Relaxed structures from a DFT study of Ta on Si's site at the C core of the 30° Shockley partial in SiC (F-43m)

They can include metastable forms and reference structures, such as a clean host or a free molecule. Learned potentials proposed many of the starting structures, and made any amorphous part.

The defect in the dipole's cell (C288Si287Ta, charge +1), relaxed in r2SCAN:
576
Lattice="16.4965 -15.1155 0.7512 15.6266 15.1155 -0.6638 0 0 12.3218" pbc="T T T"
C 9.607 7.231 -0.273
Si 20.343 5.346 -0.167
C 20.323 7.225 -0.173
Si 11.408 7.856 -0.189
Si 22.093 7.857 -0.228
C 11.424 9.748 -0.168
C 16.858 2.196 -0.052
Si 13.286 2.826 -0.086
Si 18.622 2.83 -0.078
C 13.228 4.71 -0.141
C 18.575 4.714 -0.123
Si 15.011 5.338 -0.121
C 14.989 7.223 -0.132
Si 16.77 7.849 -0.129
C 16.771 9.735 -0.105
Si 13.221 10.371 -0.108
Si 18.547 10.357 -0.125
C 18.564 12.242 -0.075
Si 16.94 0.311 0.035
C 13.267 12.261 -0.038
Si 15.065 12.897 -0.021
C 9.976 -0.363 0.13
C 15.178 -0.321 0.056
Si 11.675 0.296 0.053
C 13.503 -2.838 0.172
Si 9.991 -2.262 0.238
Si 20.633 -2.185 0.179
C 22.517 -5.324 0.313
C 24.322 -2.758 0.333
Si 8.253 -4.819 0.368
Si 24.314 -4.676 0.385
C 8.273 -2.994 0.365
C 6.464 -5.392 0.453
Si 4.698 -2.248 0.54
C 4.717 -0.351 0.638
Si 26.15 -2.172 0.652
Si 3.03 0.313 0.73
C 31.681 -0.322 0.84
Si 29.925 0.317 0.893
C 3.199 2.209 0.888
Si 4.993 2.823 0.926
C 26.303 -0.285 0.953
C 5.086 4.717 1.043
Si 26.523 2.894 1.135
C 26.545 4.765 1.168
Si 6.878 5.359 1.15
Si 8.709 7.884 1.237
C 7.359 -0.498 1.263
C 8.812 2.144 1.293
C 24.752 2.348 1.256
C 10.534 4.708 1.329
Si 22.996 5.387 1.286
C 22.984 7.255 1.295
Si 10.61 2.824 1.397
Si 21.274 2.846 1.402
C 15.907 4.71 1.428
C 21.237 4.728 1.365
Si 12.33 5.341 1.382
Si 17.682 5.339 1.417
C 12.309 7.228 1.366
C 17.66 7.223 1.407
Si 19.434 7.848 1.379
Si 14.099 7.854 1.405
C 14.107 9.743 1.432
C 19.431 9.73 1.398
Si 15.893 10.368 1.446
C 23.088 -0.309 1.491
C 14.188 2.194 1.478
C 19.518 2.205 1.467
Si 15.96 2.825 1.476
C 15.932 12.259 1.507
Si 17.717 12.89 1.494
C 12.529 -0.328 1.628
C 17.847 -0.318 1.586
Si 9.008 0.229 1.597
Si 14.287 0.307 1.589
Si 19.603 0.321 1.552
Si 24.728 0.529 1.591
C 14.398 -12.903 1.69
Si 16.177 -12.273 1.665
C 16.228 -10.383 1.727
Si 18.011 -9.753 1.735
Si 16.221 -4.719 1.739
C 16.175 -2.834 1.692
Si 12.614 -2.215 1.713
Si 17.944 -2.202 1.686
Si 12.69 -9.738 1.778
C 12.691 -7.858 1.797
C 18.03 -7.863 1.762
Si 14.464 -7.232 1.765
Si 19.815 -7.234 1.795
C 14.447 -5.348 1.755
C 19.81 -5.345 1.779
Si 10.89 -4.741 1.819
Si 21.596 -4.706 1.827
C 10.858 -2.857 1.788
C 21.557 -2.82 1.764
Si 7.356 -2.312 1.846
Si 23.334 -2.156 1.784
C 23.407 -7.864 1.906
Si 9.136 -7.25 1.897
C 9.125 -5.381 1.911
C 25.22 -5.326 1.963
Si 5.576 -4.769 2.008
C 5.587 -2.893 2.035
Si 27.028 -4.722 2.111
Si 5.751 0.233 2.092
C 27.066 -2.832 2.187
Si 28.884 -2.215 2.261
C 2.186 -0.328 2.271
Si 0.436 0.313 2.323
C 29.029 -0.322 2.413
C 5.85 2.114 2.449
Si 27.296 0.324 2.502
C 27.377 2.225 2.645
C 7.821 4.775 2.737
Si 25.661 5.384 2.731
Si 23.891 2.948 2.825
C 23.877 4.8 2.815
Si 9.646 5.355 2.841
C 9.619 7.247 2.809
C 22.165 2.225 2.942
Ta 7.767 2.738 2.876
C 13.226 4.707 2.941
Si 20.345 5.348 2.913
C 14.99 7.224 2.949
C 20.325 7.23 2.908
Si 11.416 7.867 2.893
Si 22.096 7.865 2.852
C 11.424 9.757 2.913
Si 22.225 0.333 3.042
C 11.498 2.181 2.979
C 16.86 2.197 3.028
Si 13.285 2.82 2.998
Si 18.623 2.832 3.001
C 18.577 4.715 2.957
Si 15.011 5.337 2.961
Si 16.773 7.851 2.952
C 16.778 9.74 2.976
Si 13.22 10.375 2.974
Si 18.558 10.363 2.956
C 13.26 12.265 3.045
C 18.599 12.256 3.006
C 15.195 -0.321 3.134
C 20.487 -0.309 3.12
Si 11.598 0.294 3.146
Si 16.949 0.312 3.113
Si 15.057 12.897 3.063
C 17.051 -12.906 3.196
Si 18.838 -12.275 3.201
Si 15.275 -2.207 3.22
C 9.8 -0.355 3.239
Si 13.526 -12.266 3.25
C 13.566 -10.377 3.302
C 18.901 -10.385 3.277
Si 20.69 -9.756 3.327
Si 15.343 -9.749 3.278
C 15.354 -7.861 3.301
Si 17.133 -7.233 3.299
C 11.787 -5.36 3.344
C 17.121 -5.347 3.288
Si 13.554 -4.726 3.297
Si 18.901 -4.717 3.303
C 13.513 -2.842 3.251
C 18.855 -2.831 3.25
Si 9.95 -2.236 3.324
Si 20.629 -2.192 3.265
C 10.033 -7.867 3.41
C 20.719 -7.863 3.35
Si 11.803 -7.238 3.35
Si 22.51 -7.227 3.425
C 22.521 -5.325 3.396
C 24.331 -2.748 3.41
C 6.456 -5.375 3.534
Si 8.219 -4.742 3.455
Si 24.318 -4.672 3.466
C 8.181 -2.82 3.456
Si 4.764 -2.254 3.624
Si 26.18 -2.183 3.73
C 4.941 -0.359 3.712
Si 3.136 0.295 3.803
C 31.653 -0.323 3.927
C 26.42 -0.318 4.045
Si 29.904 0.317 3.985
Si 24.774 0.528 3.956
C 3.239 2.195 3.983
Si 5.025 2.815 4.051
C 5.102 4.711 4.12
Si 26.537 2.902 4.221
C 26.551 4.77 4.25
C 24.781 2.342 4.342
Si 6.894 5.35 4.282
Si 8.713 7.884 4.323
C 10.526 4.691 4.415
C 21.235 4.729 4.445
Si 22.994 5.39 4.373
C 12.307 7.224 4.446
C 22.983 7.256 4.375
C 8.853 2.062 4.537
C 19.514 2.206 4.547
Si 10.611 2.791 4.507
Si 21.27 2.847 4.485
C 15.908 4.71 4.509
Si 12.325 5.334 4.466
Si 17.683 5.339 4.497
C 17.659 7.222 4.488
Si 19.434 7.847 4.46
Si 14.098 7.852 4.486
C 14.108 9.741 4.51
C 19.429 9.727 4.483
Si 15.895 10.368 4.525
C 23.198 -0.272 4.597
Si 19.591 0.321 4.642
C 14.191 2.194 4.559
Si 15.962 2.825 4.557
C 15.935 12.259 4.582
Si 17.72 12.892 4.567
Si 16.173 -12.271 4.749
C 12.538 -0.331 4.679
C 17.839 -0.318 4.671
Si 14.292 0.307 4.652
C 14.391 -12.903 4.772
C 16.227 -10.381 4.809
Si 18.01 -9.75 4.818
C 18.031 -7.861 4.842
Si 14.465 -7.231 4.847
C 14.447 -5.347 4.838
Si 16.22 -4.719 4.821
C 10.86 -2.864 4.846
C 16.173 -2.834 4.775
C 21.574 -2.807 4.844
Si 12.614 -2.218 4.781
Si 17.941 -2.202 4.768
Si 12.693 -9.735 4.86
C 12.692 -7.855 4.88
Si 19.817 -7.231 4.878
C 19.814 -5.34 4.86
Si 10.891 -4.745 4.888
Si 21.602 -4.699 4.909
Si 23.364 -2.138 4.873
Si 8.965 0.212 4.879
C 23.414 -7.871 4.999
Si 9.136 -7.253 4.959
C 9.127 -5.385 4.957
C 25.219 -5.326 5.045
Si 5.574 -4.774 5.101
Si 7.34 -2.307 5.108
Si 27.026 -4.723 5.198
C 5.579 -2.904 5.15
C 27.061 -2.833 5.281
C 2.199 -0.325 5.318
Si 28.877 -2.209 5.35
Si 0.445 0.314 5.38
Si 5.726 0.276 5.361
C 29.005 -0.315 5.516
Si 27.249 0.337 5.603
C 5.971 2.173 5.577
C 7.35 -0.497 5.693
C 27.376 2.23 5.731
C 7.813 4.666 5.844
Si 25.656 5.386 5.811
Si 7.817 2.748 5.92
Si 23.896 2.906 5.894
C 23.881 4.778 5.89
Si 9.614 5.326 5.926
C 9.61 7.229 5.888
Si 22.093 7.857 5.933
C 22.161 2.226 6.017
C 13.23 4.71 6.023
C 18.575 4.714 6.038
Si 15.012 5.339 6.042
Si 20.343 5.346 5.994
C 14.99 7.224 6.03
C 20.323 7.225 5.989
Si 11.409 7.856 5.973
Si 16.771 7.85 6.033
C 11.424 9.748 5.993
Si 18.55 10.36 6.037
Si 22.259 0.345 6.104
C 11.529 2.182 6.072
C 16.858 2.197 6.11
Si 13.296 2.825 6.085
Si 18.622 2.831 6.083
C 16.773 9.736 6.057
Si 13.221 10.371 6.053
C 18.57 12.246 6.088
C 13.268 12.261 6.123
Si 15.066 12.897 6.141
C 15.178 -0.32 6.218
C 20.504 -0.303 6.184
Si 11.685 0.291 6.222
Si 16.94 0.311 6.196
C 17.056 -12.905 6.272
Si 13.524 -12.267 6.335
Si 18.845 -12.274 6.286
C 13.503 -2.837 6.334
C 18.858 -2.829 6.328
Si 15.268 -2.206 6.302
Si 20.633 -2.185 6.34
C 9.996 -0.387 6.314
C 13.567 -10.377 6.384
C 18.904 -10.384 6.352
Si 20.695 -9.761 6.412
Si 15.343 -9.749 6.36
C 15.355 -7.861 6.382
C 20.72 -7.866 6.43
Si 11.798 -7.234 6.432
Si 17.134 -7.233 6.38
C 11.778 -5.354 6.427
C 17.122 -5.346 6.368
Si 13.548 -4.723 6.378
Si 18.902 -4.716 6.383
Si 9.998 -2.272 6.408
C 10.024 -7.854 6.491
Si 22.511 -7.23 6.513
C 22.519 -5.328 6.478
Si 8.255 -4.822 6.531
Si 24.315 -4.677 6.549
C 8.277 -3 6.528
C 24.322 -2.759 6.494
C 6.464 -5.394 6.615
Si 4.706 -2.239 6.708
Si 26.149 -2.172 6.813
C 4.738 -0.337 6.813
Si 3.047 0.316 6.898
C 31.681 -0.323 7.001
C 26.303 -0.286 7.114
Si 29.926 0.317 7.055
C 3.239 2.21 7.063
Si 5.056 2.823 7.125
C 5.099 4.714 7.209
Si 26.522 2.894 7.296
C 26.545 4.765 7.329
Si 6.902 5.323 7.348
C 7.372 -0.506 7.428
C 24.751 2.348 7.417
Si 22.996 5.386 7.447
Si 8.709 7.876 7.402
C 8.796 2.139 7.509
C 10.528 4.7 7.492
C 21.237 4.728 7.526
Si 12.321 5.335 7.545
C 12.306 7.225 7.527
C 22.984 7.254 7.456
Si 19.435 7.849 7.54
C 14.192 2.194 7.646
C 19.518 2.205 7.628
Si 10.58 2.809 7.562
Si 15.962 2.825 7.641
Si 21.274 2.846 7.563
C 15.907 4.71 7.59
Si 17.682 5.339 7.579
C 17.66 7.223 7.569
Si 14.096 7.852 7.567
C 14.106 9.741 7.593
C 19.431 9.73 7.559
Si 15.893 10.368 7.607
C 17.847 -0.318 7.748
C 23.088 -0.309 7.652
Si 19.603 0.321 7.713
C 15.933 12.259 7.668
Si 17.719 12.892 7.655
Si 16.178 -12.272 7.829
Si 17.944 -2.202 7.847
C 12.535 -0.328 7.797
Si 9.007 0.256 7.756
Si 14.29 0.308 7.754
Si 24.727 0.529 7.752
C 14.398 -12.903 7.851
C 16.229 -10.382 7.888
Si 18.012 -9.752 7.898
Si 12.689 -9.738 7.939
C 18.03 -7.863 7.922
Si 14.464 -7.232 7.926
C 14.447 -5.348 7.916
C 19.81 -5.345 7.94
Si 16.22 -4.719 7.9
C 16.174 -2.834 7.853
C 21.556 -2.82 7.925
Si 12.615 -2.215 7.877
Si 23.334 -2.157 7.946
C 12.691 -7.857 7.959
Si 19.815 -7.234 7.958
Si 10.891 -4.742 7.984
Si 21.596 -4.707 7.989
C 10.861 -2.861 7.956
Si 7.36 -2.31 8.007
C 23.415 -7.885 8.076
Si 9.137 -7.251 8.059
C 9.126 -5.382 8.074
C 25.22 -5.33 8.124
Si 5.577 -4.768 8.169
C 5.59 -2.894 8.197
Si 27.027 -4.725 8.272
C 27.065 -2.834 8.348
Si 5.797 0.269 8.271
Si 28.883 -2.216 8.422
C 2.189 -0.327 8.431
Si 0.439 0.314 8.482
C 29.028 -0.323 8.573
Si 27.295 0.324 8.663
C 5.988 2.154 8.654
C 27.376 2.224 8.805
C 7.812 4.666 8.924
Si 25.661 5.384 8.893
Si 7.812 2.748 8.951
Si 23.891 2.948 8.986
C 23.877 4.8 8.976
Si 9.609 5.323 9.003
C 9.608 7.228 8.969
Si 22.096 7.865 9.013
C 11.487 2.182 9.142
C 22.165 2.225 9.103
C 13.222 4.706 9.103
C 18.577 4.715 9.118
Si 15.007 5.336 9.122
Si 20.346 5.349 9.074
C 14.989 7.223 9.11
C 20.325 7.23 9.069
Si 11.406 7.856 9.053
Si 16.771 7.851 9.113
C 16.778 9.74 9.137
C 11.42 9.75 9.074
Si 13.217 10.372 9.135
Si 18.559 10.364 9.117
Si 22.225 0.333 9.203
C 16.862 2.197 9.19
Si 13.274 2.819 9.16
Si 18.624 2.832 9.163
C 13.258 12.263 9.206
C 18.6 12.257 9.166
Si 15.055 12.896 9.222
C 15.197 -0.322 9.297
C 20.487 -0.309 9.281
Si 11.592 0.299 9.308
Si 16.951 0.311 9.275
C 17.057 -12.905 9.355
Si 13.524 -12.266 9.41
Si 18.85 -12.274 9.363
C 18.903 -10.383 9.436
Si 15.342 -9.748 9.438
C 17.12 -5.346 9.448
C 13.515 -2.842 9.414
C 18.855 -2.831 9.411
Si 15.276 -2.207 9.382
Si 20.629 -2.191 9.425
C 9.794 -0.345 9.397
C 13.565 -10.376 9.462
Si 20.695 -9.759 9.49
C 15.353 -7.861 9.461
C 20.719 -7.863 9.51
Si 11.803 -7.239 9.513
Si 17.132 -7.232 9.459
C 11.788 -5.361 9.508
Si 13.554 -4.726 9.459
Si 18.9 -4.717 9.463
Si 9.947 -2.226 9.485
C 10.033 -7.867 9.572
Si 22.513 -7.233 9.586
C 22.521 -5.327 9.556
Si 8.219 -4.74 9.616
Si 24.318 -4.674 9.626
C 8.181 -2.819 9.619
C 24.331 -2.749 9.57
C 6.457 -5.375 9.695
Si 4.765 -2.248 9.782
Si 26.179 -2.185 9.89
C 4.945 -0.351 9.869
Si 3.14 0.301 9.96
C 31.651 -0.324 10.085
Si 29.903 0.317 10.144
Si 24.774 0.528 10.117
C 3.252 2.198 10.137
C 26.42 -0.318 10.206
Si 5.057 2.813 10.189
C 5.099 4.711 10.281
Si 26.536 2.901 10.382
C 26.551 4.77 10.411
Si 6.897 5.331 10.412
C 24.781 2.342 10.503
Si 22.994 5.39 10.534
C 22.983 7.257 10.536
Si 8.707 7.878 10.479
C 8.747 2.128 10.589
Si 10.556 2.799 10.642
Si 21.27 2.847 10.646
C 10.518 4.692 10.575
C 21.236 4.729 10.606
Si 12.315 5.331 10.625
C 12.303 7.221 10.607
C 17.659 7.222 10.649
Si 14.094 7.85 10.646
Si 19.434 7.847 10.62
C 19.429 9.727 10.643
C 14.188 2.193 10.717
C 19.515 2.206 10.709
Si 15.96 2.825 10.717
C 15.907 4.71 10.669
Si 17.682 5.338 10.658
C 14.106 9.739 10.671
Si 15.893 10.367 10.686
C 15.933 12.258 10.742
Si 17.718 12.891 10.724
C 12.535 -0.329 10.84
C 17.84 -0.318 10.833
C 23.198 -0.272 10.757
Si 14.29 0.307 10.813
Si 19.592 0.321 10.804
C 14.389 -12.903 10.93
Si 16.17 -12.27 10.905
C 16.174 -2.835 10.936
Si 12.614 -2.216 10.942
Si 17.942 -2.202 10.929
C 16.225 -10.38 10.967
Si 12.693 -9.735 11.021
Si 18.008 -9.748 10.975
C 12.693 -7.856 11.042
C 18.029 -7.859 11.002
Si 14.465 -7.232 11.008
Si 19.815 -7.23 11.035
C 14.448 -5.348 10.999
C 19.814 -5.339 11.02
Si 10.891 -4.742 11.049
Si 16.22 -4.719 10.983
C 10.858 -2.859 11.006
C 21.573 -2.806 11.003
Si 23.363 -2.138 11.033
Si 8.927 0.26 10.998
Si 9.137 -7.252 11.12
C 9.127 -5.383 11.119
Si 21.602 -4.698 11.066
C 23.413 -7.88 11.153
C 25.218 -5.329 11.205
Si 5.573 -4.773 11.26
C 5.577 -2.904 11.308
Si 7.336 -2.301 11.266
Si 27.024 -4.725 11.358
C 27.06 -2.834 11.442
Si 28.876 -2.21 11.51
C 2.193 -0.326 11.472
Si 0.44 0.314 11.536
Si 5.713 0.283 11.517
C 29.005 -0.316 11.677
C 5.937 2.177 11.749
C 7.337 -0.487 11.849
Si 27.249 0.336 11.763
C 27.377 2.229 11.891
Si 7.759 2.783 12.001
C 7.8 4.684 12
Si 25.656 5.387 11.972
Si 23.897 2.906 12.055
C 23.881 4.778 12.051
Si 9.607 5.329 12.08
C 11.508 2.185 12.214
C 22.162 2.226 12.178
C 20.504 -0.303 12.345
Si 22.259 0.345 12.265
C 17.048 -12.905 12.425
Si 18.835 -12.273 12.428
Si 13.524 -12.267 12.494
C 13.567 -10.378 12.544
C 18.899 -10.382 12.509
Si 15.343 -9.749 12.519
C 15.355 -7.862 12.542
Si 17.134 -7.233 12.54
C 17.123 -5.346 12.529
Si 13.549 -4.723 12.539
Si 18.902 -4.716 12.544
C 18.858 -2.829 12.49
Si 15.269 -2.206 12.462
Si 20.689 -9.758 12.56
C 20.718 -7.863 12.587
Si 11.799 -7.234 12.592
C 11.779 -5.353 12.587
C 10.024 -7.854 12.652
Si 22.507 -7.225 12.659
